Computed values

tetragonal (P42/nmc) Hf0.5Zr0.5O2 with uncompensated O vacancies on 1.56% of the O sites, clamped to the polar phase's (111) plane at 0% biaxial strain, in its own lowest orientation, one quasi-random Hf16Zr16O63 cell | PBEsol (remark: the same calculation in r2SCAN+rVV10 missed its lab check) | εr^S (static, mean): 64.5 | out-of-plane static dielectric constant (constant strain, fourfold axis ~55° from the surface normal): 69.1 | smallest principal static relative permittivity, strain-clamped: 18.9 | intermediate principal static κ at fixed strain: 77.1 | largest eigenvalue of the static dielectric tensor at fixed strain: 97.3
the gas-phase ion-pair formation e⁻ + TiF3(NH3) → TiF3⁻ + NH3⁺ + e⁻ | B2GP-PLYP-D3(BJ)//ωB97X-D3(BJ) (remark: not checked against measurements) | thermochemical threshold at 0 K: 10.17 eV